{"formula": "Sb3O3(BO3)", "sg": "P-1", "xc": "HSE06, of the electrons alone, at long wavelengths", "birefringence": 0.246, "refractive index": 1.714}
{"formula": "NaLi5Zn3S6", "sg": "P31m", "xc": "r2SCAN, of the electrons alone, at long wavelengths", "birefringence": 0.076, "refractive index": 2.123}
{"formula": "CsHgScSe3", "sg": "P21/m", "xc": "HSEsol, of the electrons alone, at long wavelengths", "birefringence": 0.555, "refractive index": 2.434}
{"formula": "CaGa2O4", "sg": "Pna21", "xc": "r2SCANh, of the electrons alone, at long wavelengths", "birefringence": 0.041, "refractive index": 1.777, "measured": "CaGa2O4 (phase not stated): refractive index = 1.778 (at 589 nm, greatest principal value)"}
{"formula": "4H-AlN", "xc": "r2SCAN, of the electrons alone, at long wavelengths", "birefringence": 0.024, "refractive index": 2.059, "measured": "AlN (wurtzite, P63mc): refractive index = 2.15 (300 K, infrared)"}
{"formula": "Sr2Ru3O8", "sg": "C2/m", "xc": "HSE06, on the structure from r2SCAN, of the electrons alone, at long wavelengths", "birefringence": 0.643, "refractive index": 2.283}
{"formula": "ScTaO4", "sg": "P21/c", "xc": "r2SCAN, of the electrons alone, at long wavelengths", "birefringence": 0.123, "refractive index": 2.203}
{"formula": "Al19CrO30", "sg": "P1", "xc": "HSE06, on the structure from r2SCAN+U, of the electrons alone, at long wavelengths", "birefringence": 0.008, "refractive index": 1.773}
{"formula": "BaCo(SO4)2", "sg": "C2/m", "xc": "HSE06, on the structure from r2SCAN+U, of the electrons alone, at long wavelengths", "birefringence": 0.035, "refractive index": 1.616}
{"formula": "BaLa4Ti4O15", "sg": "P3c1", "xc": "r2SCAN, of the electrons alone, at long wavelengths", "birefringence": 0.167, "refractive index": 2.305}
{"formula": "BaWO3F2", "sg": "Ama2", "xc": "HSE06, of the electrons alone, at long wavelengths", "birefringence": 0.241, "refractive index": 1.693}
{"formula": "Li7I8", "sg": "Cm", "xc": "r2SCAN, of the electrons alone, at long wavelengths", "birefringence": 0.137, "refractive index": 1.952}
{"formula": "ordered BaZr0.125Ti0.875O3", "sg": "I4mm", "xc": "r2SCANh, of the electrons alone, at long wavelengths", "birefringence": 0.096, "refractive index": 2.240}
{"formula": "Na2Si2O5", "sg": "Pbcn", "xc": "r2SCAN, of the electrons alone, at long wavelengths", "birefringence": 0.008, "refractive index": 1.505, "measured": "refractive index = 1.5 (orthorhombic, at 589 nm, lower of two listed indices)"}
{"formula": "Sr3TiGeO7", "sg": "I4mm", "xc": "r2SCAN, of the electrons alone, at long wavelengths", "birefringence": 0.046, "refractive index": 2.095}
{"formula": "LiBa3Nb2O5(BO3)2F", "sg": "Imm2", "xc": "r2SCAN, of the electrons alone, at long wavelengths", "birefringence": 0.099, "refractive index": 1.946}